r2SCAN meta-GGA gives the 11 O atoms (those within 4 Å of the defect) at interstitial H (charge -1; as H on metal; nearest metals In at 2.1 Å, In at 2.1 Å, Zn at 2.7 Å, Ga at 2.7 Å and In at 2.7 Å) in amorphous InGaZnO4 (remark: not checked against measurements; a learned potential made the glass; usually not the lowest form at this charge; without the cell's charged background, about 0.2 eV higher per unit of positive charge) an average initial-state O 1s BE shift vs. the same atoms in the defect-free cell of -0.16 eV.
r2SCAN on r2SCAN+rVV10 geometries predicts that reacted CoCp(CO)2 (inserted into a surface Si-O bond) on dried non-crystalline SiO$_{2}$ with strained, surface-exposed Si and free OH at an areal density of 1.4 nm⁻² (areal coverage of 0.69 per square nanometer) (remark: one small patch, and a learned potential made the glass; the surface is metastable, as it has a lower form; other products may be lower) has an adsorption-induced vacuum level shift ΔE$_{vac}$ (relative to the surface without adsorbate) of -0.81 eV.
transition-state theory on rev-vdW-DF2//r2SCAN+rVV10 gives the reaction HfCp(OMe)3 → C8H13HfO3* + H* (by C-H scission; HfCp(OMe)3 = (cyclopentadienyl)trimethoxohafnium) at a full inhibitor layer of acetylacetone (enol) (bound by Hacac → C5H7O2* + ½ H2; 2.5 per nm²) on bare (0001) face of ruthenium (1.57 nm² surface unit cell, gas-phase pressure of 10 Pa) (remark: not checked against measurements; the inhibitors move aside, over an unknown barrier; with estimated vibrations) an activation energy of the reaction from the adsorbed state, from the local Arrhenius slope at 250 °C of 1.02 eV, a log k (base 10, k in s⁻¹) for the surface reaction from the adsorbed state at 250 °C of -1.4, a base-10 logarithm of the reverse rate coefficient in s⁻¹ at 250 °C of 10.0 and a log10 of the reactive sticking coefficient at 250 °C of -13.6.
one-shot HSE06 on r2SCAN+rVV10 orbitals and geometries gives a freestanding (100)-oriented HfO$_{2}$ thin film 6 cation layers thick, cut from the ferroelectric orthorhombic Pca2_1 phase (polar axis along c, under +3% biaxial strain, clean surfaces) (remark: this method missed its lab check; it may have no barrier to the lower form; only metastable; the k-mesh can miss a band edge) an ionisation energy I from bulk E$_{v}$ (mean of top and bottom faces) of 8.47 eV.
rev-vdW-DF2//r2SCAN+rVV10 gives hexafluorobutadiene adsorbed on Si(100)-(2×1), with one NH2 and one H on each dimer, and every NH2 on the same side of the row (0.85 intact molecules per nm²) (remark: not checked against measurements; at best metastable, as a reacted form is lower in r2SCAN+rVV10) an adsorption energy E$_{ads}$ (negative = exothermic) of -0.36 eV.